Relaxed structures from a DFT study of a Ga vacancy near the interface of pseudomorphic Al0.5Ga0.5N on GaN(0001)

They can include metastable forms and reference structures, such as a clean host or a free molecule. Learned potentials proposed many of the starting structures, and made any amorphous part.

A periodic cell (Al80Ga239N320, charge +1), relaxed in HSE06:
639
Lattice="12.7344 11.0283 0 -12.7344 11.0283 0 0 0 25.6158" pbc="T T T"
N 1.379 4.715 0.599
N 4.987 4.72 0.648
N -9.555 12.622 0.601
N -0.007 1.834 0.721
N -4.781 4.594 0.677
N -1.601 4.596 0.721
N -6.369 7.348 0.677
N -3.181 7.352 0.722
N -0.007 7.361 0.677
N 3.184 7.366 0.722
N 6.37 7.363 0.679
N -11.148 10.1 0.721
N -7.956 10.1 0.678
N -4.772 10.107 0.722
N -1.596 10.111 0.677
N 1.591 10.116 0.722
N 4.773 10.113 0.678
N 7.963 10.114 0.722
N 11.137 10.105 0.678
N -6.357 12.861 0.722
N -3.184 12.865 0.678
N 0.002 12.87 0.722
N 3.181 12.868 0.678
N 6.368 12.87 0.722
N 9.546 12.866 0.677
N -4.767 15.622 0.679
N -1.587 15.625 0.722
N 1.59 15.623 0.678
N 4.776 15.626 0.722
N -3.183 18.381 0.723
N -0.004 18.375 0.677
N 3.185 18.382 0.723
Ga -3.203 3.671 1.332
Ga -4.78 6.428 1.331
Ga -1.59 6.438 1.345
Ga -9.547 9.188 1.346
Ga -6.364 9.176 1.333
Ga -3.176 9.191 1.345
Ga -0.009 9.202 1.333
Ga 3.187 9.214 1.347
Ga 6.365 9.204 1.333
Ga 9.552 9.191 1.345
Ga -4.755 11.94 1.347
Ga -1.593 11.946 1.332
Ga 11.122 11.936 1.333
Ga 1.596 11.957 1.345
Ga 4.769 11.951 1.332
Ga 7.96 11.953 1.345
Ga -3.174 14.699 1.333
Ga 0.008 14.709 1.345
Ga 3.178 14.704 1.331
Ga 6.368 14.709 1.345
Ga -4.778 17.461 1.333
Ga -1.588 17.462 1.345
Ga 1.586 17.457 1.331
Ga 4.779 17.463 1.345
Ga -0.015 20.204 1.332
Ga -0.041 3.647 1.369
Ga 1.591 6.487 1.357
Ga 4.775 6.499 1.371
Ga -11.189 11.924 1.37
Ga -7.914 11.92 1.358
Ga -6.313 14.673 1.372
N -3.189 3.674 3.293
N -0.006 3.673 3.309
N -4.776 6.431 3.292
N -1.589 6.434 3.301
N 1.59 6.443 3.301
N 4.778 6.447 3.31
N -9.549 9.193 3.302
N -6.366 9.187 3.293
N -3.181 9.191 3.301
N -0.002 9.194 3.293
N 3.185 9.193 3.303
N 6.365 9.195 3.293
N 9.551 9.192 3.301
N -11.149 11.943 3.309
N -7.952 11.941 3.302
N -4.773 11.948 3.303
N -1.593 11.947 3.293
N 4.773 11.948 3.293
N 11.14 11.947 3.294
N 1.594 11.95 3.301
N 7.96 11.95 3.301
N -6.355 14.7 3.31
N -3.182 14.702 3.293
N 0.003 14.706 3.301
N 3.181 14.705 3.293
N 6.367 14.706 3.301
N -4.779 17.461 3.294
N -1.592 17.462 3.301
N 1.589 17.461 3.293
N 4.777 17.463 3.301
N -0.006 20.215 3.293
N 3.187 3.676 3.561
Ga -0.009 1.833 3.949
Ga -4.779 4.596 3.935
Ga -1.608 4.598 3.937
Ga -6.366 7.349 3.935
Ga -3.187 7.353 3.932
Ga -0.01 7.366 3.941
Ga 6.379 7.367 3.942
Ga -11.149 10.093 3.938
Ga -7.953 10.093 3.941
Ga -4.774 10.106 3.934
Ga -1.593 10.114 3.936
Ga 1.59 10.114 3.934
Ga 4.776 10.116 3.937
Ga 7.959 10.113 3.933
Ga 11.14 10.108 3.937
Ga -3.179 12.866 3.937
Ga 0 12.868 3.931
Ga 3.184 12.87 3.934
Ga 6.365 12.868 3.931
Ga 9.548 12.867 3.937
Ga -4.758 15.628 3.942
Ga -1.588 15.623 3.932
Ga 1.593 15.624 3.934
Ga 4.773 15.623 3.931
Ga -3.182 18.382 3.932
Ga -0.001 18.377 3.935
Ga 3.182 18.376 3.931
Ga 1.541 4.627 3.953
Ga 4.831 4.628 3.953
Ga 3.182 7.363 3.95
Ga -9.549 12.805 3.954
Ga -6.359 12.861 3.95
N -0.002 1.837 5.898
N -4.776 4.595 5.891
N -1.594 4.595 5.892
N 1.585 4.6 5.904
N 4.784 4.601 5.904
N -6.367 7.352 5.891
N -3.184 7.352 5.889
N -0.001 7.354 5.894
N 3.183 7.354 5.899
N 6.368 7.355 5.895
N -11.144 10.107 5.892
N -7.958 10.108 5.894
N -4.776 10.109 5.891
N -1.592 10.11 5.892
N 1.591 10.11 5.891
N 4.775 10.111 5.893
N 7.958 10.111 5.89
N 11.142 10.11 5.892
N -9.551 12.857 5.905
N -6.367 12.866 5.899
N -3.184 12.867 5.893
N -0.001 12.867 5.889
N 3.183 12.867 5.891
N 6.366 12.867 5.889
N 9.551 12.867 5.892
N -4.773 15.624 5.894
N -1.592 15.623 5.89
N 1.592 15.624 5.891
N 4.774 15.624 5.889
N -3.185 18.381 5.89
N -0.001 18.38 5.891
N 3.183 18.381 5.889
Ga -3.187 3.676 6.529
Ga -0.009 3.674 6.538
Ga 3.184 3.677 6.53
Ga -4.776 6.433 6.527
Ga -1.595 6.434 6.53
Ga 1.589 6.442 6.539
Ga 4.777 6.443 6.54
Ga -9.552 9.187 6.53
Ga -6.365 9.187 6.529
Ga -3.184 9.19 6.528
Ga -0.001 9.195 6.53
Ga 3.183 9.197 6.532
Ga 6.368 9.195 6.53
Ga 9.549 9.19 6.528
Ga -11.15 11.941 6.539
Ga -7.953 11.941 6.539
Ga -4.771 11.944 6.532
Ga -1.591 11.948 6.528
Ga 1.591 11.95 6.527
Ga 7.957 11.948 6.527
Ga 11.138 11.945 6.532
Ga 4.775 11.95 6.527
Ga -6.359 14.702 6.54
Ga -3.18 14.704 6.53
Ga 0 14.705 6.526
Ga 3.183 14.705 6.526
Ga 6.365 14.705 6.526
Ga -4.773 17.463 6.531
Ga -1.593 17.461 6.527
Ga 1.592 17.461 6.527
Ga 4.774 17.461 6.526
Ga -0.003 20.216 6.529
N -3.184 3.676 8.484
N -0.002 3.676 8.491
N 3.183 3.676 8.483
N -4.776 6.433 8.482
N -1.593 6.433 8.486
N 1.591 6.435 8.489
N 4.774 6.434 8.492
N -9.552 9.19 8.486
N -6.368 9.19 8.484
N -3.185 9.19 8.485
N -0.001 9.191 8.484
N 3.182 9.191 8.488
N 6.367 9.191 8.484
N 9.549 9.19 8.485
N -11.145 11.947 8.491
N -7.959 11.947 8.489
N -4.776 11.947 8.488
N -1.592 11.948 8.483
N 1.591 11.948 8.485
N 4.775 11.948 8.482
N 7.958 11.948 8.485
N 11.141 11.947 8.485
N -6.367 14.704 8.492
N -3.184 14.705 8.484
N -0.001 14.705 8.484
N 3.183 14.705 8.482
N 6.366 14.705 8.484
N -4.776 17.462 8.485
N -1.593 17.461 8.485
N 1.591 17.462 8.482
N 4.774 17.462 8.484
N -0.001 20.219 8.484
Ga -0.004 1.836 9.126
Ga -4.776 4.596 9.118
Ga -1.596 4.596 9.124
Ga 1.592 4.596 9.122
Ga 4.774 4.595 9.125
Ga -6.367 7.352 9.118
Ga -3.187 7.352 9.121
Ga -0.002 7.355 9.122
Ga 3.181 7.354 9.126
Ga 6.369 7.355 9.122
Ga -11.145 10.106 9.124
Ga -7.959 10.107 9.122
Ga -4.777 10.107 9.123
Ga -1.592 10.111 9.119
Ga 1.589 10.111 9.122
Ga 4.776 10.112 9.12
Ga 7.957 10.11 9.121
Ga 11.142 10.109 9.12
Ga -9.551 12.867 9.122
Ga -6.367 12.864 9.127
Ga -3.182 12.867 9.12
Ga -0.002 12.866 9.12
Ga 3.184 12.868 9.117
Ga 6.365 12.866 9.12
Ga 9.55 12.867 9.12
Ga -4.773 15.625 9.122
Ga -1.593 15.623 9.121
Ga 1.592 15.624 9.117
Ga 4.773 15.623 9.12
Ga -3.185 18.38 9.122
Ga 0 18.38 9.118
Ga 3.181 18.379 9.121
N -0.004 1.837 11.082
N -4.775 4.596 11.073
N -1.596 4.594 11.081
N 1.593 4.596 11.076
N 4.771 4.594 11.082
N -6.366 7.353 11.073
N -3.187 7.351 11.079
N 0.001 7.353 11.076
N 3.18 7.351 11.083
N 6.368 7.354 11.076
N -11.146 10.107 11.081
N -7.958 10.11 11.076
N -4.779 10.108 11.08
N -1.591 10.111 11.074
N 1.588 10.108 11.08
N 4.776 10.111 11.075
N 7.955 10.108 11.079
N 11.143 10.11 11.075
N -9.55 12.868 11.076
N -6.371 12.865 11.083
N -3.183 12.868 11.075
N -0.004 12.865 11.079
N 3.184 12.868 11.073
N 6.363 12.865 11.079
N 9.552 12.868 11.075
N -4.774 15.625 11.076
N -1.596 15.622 11.079
N 1.593 15.625 11.073
N 4.772 15.622 11.078
N -3.187 18.379 11.08
N 0.001 18.382 11.074
N 3.18 18.379 11.079
Ga -3.188 3.675 11.719
Ga 0 3.677 11.709
Ga 3.18 3.675 11.721
Ga -4.779 6.432 11.717
Ga -1.592 6.435 11.709
Ga 1.588 6.432 11.72
Ga 4.776 6.435 11.709
Ga -9.55 9.19 11.708
Ga -6.37 9.188 11.719
Ga -3.183 9.191 11.707
Ga -0.004 9.19 11.719
Ga 3.184 9.193 11.708
Ga 6.364 9.19 11.719
Ga 9.551 9.191 11.707
Ga -11.142 11.948 11.709
Ga -7.963 11.945 11.72
Ga -4.774 11.948 11.709
Ga -1.595 11.946 11.718
Ga 1.592 11.949 11.707
Ga 4.772 11.947 11.717
Ga 7.959 11.949 11.707
Ga 11.138 11.946 11.719
Ga -6.366 14.706 11.71
Ga -3.186 14.703 11.719
Ga 0.001 14.706 11.706
Ga 3.18 14.703 11.717
Ga 6.367 14.706 11.706
Ga -4.778 17.461 11.72
Ga -1.591 17.462 11.707
Ga 1.588 17.46 11.717
Ga 4.776 17.462 11.706
Ga -0.004 20.216 11.719
N -3.215 3.659 13.685
N 0.029 3.694 13.663
N 3.152 3.659 13.687
N -4.807 6.416 13.684
N 1.56 6.416 13.686
N -1.562 6.451 13.662
N 4.805 6.451 13.663
N -9.521 9.208 13.662
N -6.399 9.173 13.685
N -3.154 9.208 13.661
N -0.031 9.173 13.685
N 3.213 9.208 13.662
N 6.336 9.173 13.685
N 9.58 9.208 13.661
N -7.99 11.93 13.686
N -1.623 11.93 13.684
N 4.744 11.93 13.684
N 11.111 11.93 13.685
N -11.113 11.965 13.663
N -4.746 11.965 13.662
N 1.621 11.966 13.66
N 7.988 11.965 13.66
N -6.338 14.722 13.663
N -3.215 14.687 13.685
N 0.029 14.722 13.66
N 3.152 14.687 13.683
N 6.397 14.722 13.66
N -4.807 17.444 13.686
N 1.56 17.444 13.684
N -1.562 17.479 13.661
N 4.805 17.479 13.66
N -0.031 20.201 13.685
Ga 0.001 1.839 14.28
Al -4.778 4.595 14.265
Ga -1.591 4.597 14.279
Al 1.589 4.595 14.267
Ga 4.777 4.597 14.28
Al -6.37 7.351 14.265
Ga -3.183 7.354 14.278
Al -0.003 7.352 14.266
Ga 3.185 7.355 14.28
Al 6.365 7.352 14.266
Ga -11.142 10.11 14.279
Al -7.961 10.108 14.266
Ga -4.774 10.11 14.279
Al -1.594 10.109 14.265
Ga 1.593 10.112 14.278
Al 4.773 10.11 14.265
Ga 7.96 10.111 14.279
Al 11.14 10.108 14.265
Al -9.553 12.865 14.267
Ga -6.366 12.868 14.28
Al -3.185 12.866 14.265
Ga 0.001 12.868 14.278
Al 3.181 12.866 14.265
Ga 6.368 12.868 14.278
Al 9.548 12.866 14.265
Al -4.777 15.623 14.266
Ga -1.59 15.625 14.278
Al 1.59 15.623 14.265
Ga 4.776 15.625 14.278
Ga -3.182 18.382 14.279
Al -0.002 18.379 14.265
Ga 3.185 18.381 14.278
N 0.027 1.855 16.238
N -4.809 4.577 16.161
N -1.565 4.612 16.237
N 1.558 4.577 16.164
N 4.803 4.612 16.239
N -6.401 7.333 16.161
N -0.034 7.334 16.162
N 6.334 7.334 16.162
N -3.157 7.369 16.236
N 3.211 7.369 16.238
N -11.115 10.126 16.237
N -7.992 10.09 16.162
N -4.748 10.126 16.236
N -1.626 10.091 16.161
N 1.619 10.127 16.236
N 4.742 10.091 16.161
N 7.987 10.126 16.237
N 11.109 10.09 16.161
N -9.584 12.848 16.164
N -3.217 12.848 16.161
N 3.15 12.848 16.161
N 9.517 12.848 16.161
N -6.34 12.883 16.238
N 0.028 12.883 16.236
N 6.395 12.883 16.236
N -4.809 15.605 16.162
N -1.564 15.64 16.237
N 1.558 15.605 16.161
N 4.803 15.64 16.236
N -3.156 18.397 16.237
N -0.034 18.361 16.161
N 3.211 18.396 16.236
Ga -3.195 3.671 16.802
Al 0.003 3.68 16.799
Ga 3.173 3.671 16.804
Ga -4.786 6.428 16.803
Al -1.589 6.437 16.798
Ga 1.581 6.429 16.803
Al 4.78 6.437 16.799
Al -9.547 9.192 16.798
Ga -6.377 9.184 16.803
Al -3.179 9.194 16.799
Ga -0.01 9.187 16.803
Al 3.188 9.195 16.798
Ga 6.357 9.186 16.803
Al 9.554 9.193 16.799
Al -11.139 11.949 16.799
Ga -7.969 11.941 16.803
Al -4.77 11.95 16.798
Ga -1.601 11.943 16.803
Ga 4.765 11.943 16.803
Ga 11.13 11.941 16.802
Al 1.596 11.952 16.799
Al 7.962 11.951 16.799
Al -6.362 14.708 16.799
Ga -3.193 14.699 16.803
Al 0.004 14.708 16.799
Ga 3.173 14.7 16.803
Al 6.371 14.708 16.799
Ga -4.785 17.457 16.803
Al -1.588 17.464 16.799
Ga 1.582 17.456 16.803
Al 4.779 17.464 16.799
Ga -0.011 20.212 16.803
N 0.032 3.697 18.696
N -1.56 6.454 18.693
N 4.809 6.453 18.696
N -9.518 9.209 18.693
N -3.15 9.21 18.695
N 3.217 9.213 18.693
N 9.583 9.21 18.695
N -11.109 11.966 18.696
N -4.741 11.966 18.694
N 1.625 11.968 18.694
N 7.991 11.967 18.694
N -6.334 14.725 18.696
N 0.033 14.725 18.694
N 6.4 14.724 18.694
N -1.559 17.481 18.695
N 4.808 17.481 18.694
N -3.218 3.658 18.762
N 3.151 3.658 18.768
N -4.808 6.415 18.763
N 1.558 6.416 18.765
N -6.399 9.171 18.763
N -0.033 9.174 18.763
N 6.334 9.173 18.763
N -7.992 11.928 18.765
N -1.624 11.93 18.763
N 4.742 11.93 18.763
N 11.108 11.928 18.762
N -3.216 14.686 18.763
N 3.151 14.687 18.763
N -4.808 17.444 18.763
N 1.559 17.443 18.764
N -0.034 20.199 18.763
Ga 0.004 1.841 19.323
Al -4.783 4.592 19.329
Ga -1.589 4.602 19.326
Al 1.584 4.593 19.328
Ga 4.784 4.601 19.327
Al -6.374 7.348 19.33
Ga -3.178 7.358 19.33
Al -0.009 7.352 19.326
Ga 3.191 7.361 19.325
Al 6.363 7.351 19.328
Ga -11.136 10.11 19.327
Al -7.965 10.102 19.327
Ga -4.768 10.113 19.33
Al -1.599 10.107 19.33
Ga 1.599 10.116 19.33
Al 4.769 10.108 19.329
Ga 7.966 10.115 19.33
Al 11.135 10.105 19.329
Al -9.558 12.862 19.328
Ga -6.357 12.87 19.325
Al -3.189 12.863 19.33
Ga 0.008 12.872 19.331
Al 3.177 12.864 19.33
Ga 6.374 12.872 19.331
Al 9.542 12.863 19.329
Al -4.779 15.622 19.328
Ga -1.584 15.628 19.331
Al 1.585 15.62 19.33
Ga 4.782 15.628 19.331
Ga -3.176 18.385 19.331
Al -0.007 18.376 19.33
Ga 3.191 18.384 19.331
N -4.813 4.575 21.224
N 1.555 4.576 21.228
N -6.403 7.331 21.224
N -0.039 7.335 21.221
N 6.333 7.334 21.222
N -7.995 10.085 21.221
N -1.628 10.09 21.224
N 4.74 10.091 21.224
N 11.105 10.088 21.224
N -9.587 12.845 21.228
N -3.219 12.847 21.224
N 3.148 12.847 21.224
N 9.513 12.846 21.223
N -4.809 15.605 21.222
N 1.556 15.604 21.224
N -0.037 18.359 21.224
N 0.025 1.853 21.286
N -1.566 4.614 21.289
N 4.805 4.613 21.297
N -3.155 7.37 21.294
N 3.213 7.375 21.287
N -11.114 10.123 21.29
N -4.746 10.126 21.293
N 1.621 10.129 21.293
N 7.988 10.128 21.294
N -6.334 12.882 21.288
N 0.03 12.885 21.293
N 6.396 12.885 21.293
N -1.562 15.641 21.294
N 4.804 15.641 21.293
N -3.155 18.398 21.294
N 3.213 18.397 21.294
Al -0.006 3.675 21.845
Ga 3.173 3.671 21.841
Ga 1.58 6.44 21.842
Al 4.78 6.445 21.85
Al -11.147 11.944 21.845
Ga -7.961 11.935 21.843
Al -6.356 14.704 21.85
Ga -3.198 3.67 21.857
Ga -4.787 6.427 21.859
Al -1.589 6.437 21.858
Al -9.547 9.191 21.859
Ga -6.376 9.182 21.858
Al -3.179 9.193 21.86
Ga -0.012 9.188 21.858
Al 3.188 9.199 21.859
Ga 6.356 9.188 21.858
Al 9.553 9.193 21.86
Al -4.767 11.948 21.859
Ga -1.601 11.943 21.859
Ga 4.764 11.944 21.859
Ga 11.127 11.939 21.856
Al 1.596 11.953 21.861
Al 7.961 11.951 21.86
Ga -3.192 14.699 21.858
Al 0.005 14.708 21.861
Ga 3.173 14.7 21.859
Al 6.37 14.708 21.861
Ga -4.785 17.457 21.858
Al -1.588 17.464 21.861
Ga 1.581 17.455 21.859
Al 4.779 17.464 21.861
Ga -0.013 20.21 21.857
N 0.026 3.689 23.741
N 4.806 6.461 23.747
N -11.119 11.964 23.741
N -6.329 14.719 23.748
N -3.22 3.656 23.819
N 3.148 3.656 23.835
N -4.809 6.414 23.819
N 1.559 6.423 23.803
N -1.556 6.452 23.758
N -9.517 9.213 23.758
N -6.401 9.17 23.819
N -3.148 9.21 23.758
N -0.034 9.173 23.819
N 3.218 9.214 23.758
N 6.332 9.172 23.82
N 9.583 9.21 23.758
N -7.986 11.925 23.804
N -1.626 11.929 23.82
N 4.74 11.93 23.82
N 11.105 11.927 23.819
N -4.739 11.967 23.758
N 1.626 11.97 23.757
N 7.992 11.968 23.757
N -3.218 14.685 23.82
N 0.035 14.726 23.758
N 3.149 14.686 23.82
N 6.401 14.726 23.757
N -4.813 17.441 23.821
N 1.557 17.443 23.82
N -1.559 17.482 23.758
N 4.809 17.483 23.758
N -0.037 20.198 23.819
Al 1.577 4.599 24.326
Ga 4.78 4.6 24.331
Al -9.556 12.854 24.327
Ga -0.001 1.838 24.375
Al -4.782 4.594 24.392
Ga -1.592 4.597 24.378
Al -6.371 7.348 24.392
Ga -3.18 7.355 24.384
Al -0.006 7.354 24.388
Ga 3.187 7.362 24.376
Al 6.363 7.354 24.39
Ga -11.142 10.108 24.379
Al -7.962 10.104 24.389
Ga -4.769 10.11 24.383
Al -1.596 10.109 24.392
Ga 1.595 10.117 24.383
Al 4.772 10.112 24.392
Ga 7.963 10.114 24.383
Al 11.136 10.105 24.392
Ga -6.359 12.866 24.376
Al -3.185 12.864 24.392
Ga 0.005 12.871 24.384
Al 3.179 12.867 24.393
Ga 6.371 12.871 24.384
Al 9.543 12.864 24.391
Al -4.777 15.621 24.39
Ga -1.586 15.627 24.383
Al 1.588 15.622 24.393
Ga 4.779 15.627 24.384
Ga -3.179 18.383 24.384
Al -0.005 18.376 24.392
Ga 3.188 18.382 24.384
